Simulation summary

Calculations on the reaction Hf(N(CH3)2)3(NH3)* → Hf(N(CH3)2)2(NH3)* + N(CH3)2* on Hf/N-terminated HfN(100) with harmonic transition-state theory on r2SCAN+rVV10//rev-vdW-DF2 (remark: the same calculation in rev-vdW-DF2 missed its lab check on barriers) yield a lg(k_fwd/s⁻¹) at 200 °C of 8.6, a lg(k_fwd/s⁻¹) at 300 °C of 9.6, a lg(k_fwd/s⁻¹) at 400 °C of 10.2 and a log₁₀(k_−1/s⁻¹), reverse step, per site with θ = 1 for each reacting adsorbate, T = 300 °C of 2.7.